Computed values

crystal, space group, system, functional, remark, result
Sc4Mn7Al, P-3m1, -1% uniaxial strain along [11-20], PET-OMAD-S (machine-learned potential), -, "energy relative to the unstrained cell 0.554 meV/atom; uniaxial stress, positive in tension -1.335 GPa"
Tb2BiO2, I4/mmm, +1.5% biaxial strain in the (100) plane, PBE, doubtful, energy relative to the unstrained cell 2.354 meV/atom
WSiGe, P3212, -0.75% uniaxial strain along [0001], PBEsol, -, "energy relative to the unstrained cell 0.796 meV/atom; uniaxial stress, positive in tension -2.417 GPa"
gamma-CuBr, F-43m, +1% biaxial strain in the (001) plane, PBEsol, -, "energy relative to the unstrained cell 0.444 meV/atom; mean in-plane stress, positive in tension 0.348 GPa"
SrGa2, P6/mmm, "-4.5% uniaxial strain along [1-100], other dimensions held", PET-MAD-S 1.6 (machine-learned potential), -, "energy relative to the unstrained cell 19.38 meV/atom; uniaxial stress, positive in tension -5.691 GPa"
NbP, I41md, "+2% biaxial strain in the (001) plane, other dimensions held", MS2, -, "energy relative to the unstrained cell 18.18 meV/atom; mean in-plane stress, positive in tension 9.141 GPa"
Hf3Zr2S10, -, "sheet, +1.5% uniaxial strain along a shortest lattice vector, other dimensions held", PET-OMat-S (machine-learned potential), -, "energy relative to the unstrained cell 1.987 meV/atom; uniaxial stress, positive in tension 1.069 N/m"
Ge3Si3N8, P-6, +1.5% biaxial strain in the (0001) plane, PET-OMat-S+D3(BJ) (machine-learned potential), -, "energy relative to the unstrained cell 7.225 meV/atom; mean in-plane stress, positive in tension 6.664 GPa"
Ba3TiO5, I4/mcm, "+1% biaxial strain in the (110) plane, other dimensions held", PBE, -, "energy relative to the unstrained cell 1.513 meV/atom; mean in-plane stress, positive in tension 1.527 GPa"
SiGe, Pmma, +2% biaxial strain in the (010) plane, LDA, -, "energy relative to the unstrained cell 9.996 meV/atom; mean in-plane stress, positive in tension 3.747 GPa"
AgLiCl2, R-3m, +0.5% uniaxial strain along [0001], PBEsol, -, "energy relative to the unstrained cell 0.020 meV/atom; uniaxial stress, positive in tension 0.161 GPa"
Hf2ZrSe4Te2, C2/m, +1.5% biaxial strain in the (100) plane, PBE+D3(BJ), -, "energy relative to the unstrained cell 2.482 meV/atom; mean in-plane stress, positive in tension 1.083 GPa"
Cu6SnSb, Pmm2, +1.5% uniaxial strain along [001], PET-OMAD-S (machine-learned potential), -, "energy relative to the unstrained cell 0.601 meV/atom; uniaxial stress, positive in tension 0.892 GPa"
CuGa2Al3O8, Cm, +2.25% shear strain between [001] and [010], PBEsol, doubtful: the cell may not be fully relaxed, energy relative to the unstrained cell 1.208 meV/atom; shear stress 1.603 GPa
InGaSb2, P3m1, -1.5% uniaxial strain along [0001], PBEsol, -, "energy relative to the unstrained cell 2.059 meV/atom; uniaxial stress, positive in tension -1.356 GPa"
HgZnTe2, P-4m2, -3% uniaxial strain along [001], PBE, -, "energy relative to the unstrained cell 2.751 meV/atom; uniaxial stress, positive in tension -0.825 GPa"
Ca2SiCO6, R32, -1.2% biaxial strain in the (0001) plane, PBE, -, "energy relative to the unstrained cell 2.015 meV/atom; mean in-plane stress, positive in tension -1.801 GPa"
Ge5SnN8, Pm, +0.5% biaxial strain in the (100) plane, r2SCAN, -, "energy relative to the unstrained cell 0.638 meV/atom; mean in-plane stress, positive in tension 1.558 GPa"
Pb4Sn3Se7, R-3m, -1% biaxial strain in the (0001) plane, vdW-DF, -, "energy relative to the unstrained cell 1.407 meV/atom; mean in-plane stress, positive in tension -0.735 GPa"
Ti2CuAl, P4/mmm, +1% biaxial strain in the (001) plane, EAM (force field), -, "energy relative to the unstrained cell 0.415 meV/atom; mean in-plane stress, positive in tension 0.317 GPa"
Ti2CN, R-3m, +1% biaxial strain in the (0001) plane, PET-OMAD-S (machine-learned potential), -, "energy relative to the unstrained cell 3.103 meV/atom; mean in-plane stress, positive in tension 5.087 GPa"
MgCd2ZnO4, Amm2, -2.4% biaxial strain in the (001) plane, PBEsol, -, "energy relative to the unstrained cell 4.008 meV/atom; mean in-plane stress, positive in tension -1.812 GPa"
InAlN2, R-3m, +1% biaxial strain in the (0001) plane, CHGNet 0.3.0+D3(BJ) (machine-learned potential), -, "energy relative to the unstrained cell 2.071 meV/atom; mean in-plane stress, positive in tension 3.210 GPa"
fluorite CdF2, Fm-3m, -3.6% biaxial strain in the (001) plane, PBEsol, -, "energy relative to the unstrained cell 21.68 meV/atom; mean in-plane stress, positive in tension -7.611 GPa"
Hg2SSe, P3m1, -2% biaxial strain in the (0001) plane, Stillinger-Weber (force field), -, "energy relative to the unstrained cell 6.728 meV/atom; mean in-plane stress, positive in tension -2.058 GPa"
defect chalcopyrite ZnIn2Se4, -, "+2% biaxial strain in the (001) plane, other dimensions held", PET-OMAD-S (machine-learned potential), -, "energy relative to the unstrained cell 4.577 meV/atom; mean in-plane stress, positive in tension 1.316 GPa"
VHfCN, R3m, -1% uniaxial strain along [1-100], PET-OMat-S (machine-learned potential), -, "energy relative to the unstrained cell 1.187 meV/atom; uniaxial stress, positive in tension -3.666 GPa"
HfTi3Si8, Imm2, +3% shear strain between [001] and [010], MACE-MPA-0 (machine-learned potential), -, energy relative to the unstrained cell 4.271 meV/atom; shear stress 3.079 GPa
RuIn3, P42/mnm, "+3% uniaxial strain along [110], other dimensions held", SevenNet-l3i5 (machine-learned potential), -, "energy relative to the unstrained cell 8.676 meV/atom; uniaxial stress, positive in tension 3.845 GPa"
NaSbTe2, R-3m, "+3.6% uniaxial strain along [0001], other dimensions held", CHGNet 0.3.0 (machine-learned potential), -, "energy relative to the unstrained cell 2.229 meV/atom; uniaxial stress, positive in tension 0.590 GPa"
Al2PAs, P-4m2, +1.5% shear strain between [100] and [001], PET-OMAD-S (machine-learned potential), -, energy relative to the unstrained cell 0.808 meV/atom; shear stress 0.777 GPa
SnGeO2, P4/nmm, "+4.5% biaxial strain in the (001) plane, other dimensions held", rev-vdW-DF2, -, "energy relative to the unstrained cell 33.84 meV/atom; mean in-plane stress, positive in tension 7.048 GPa"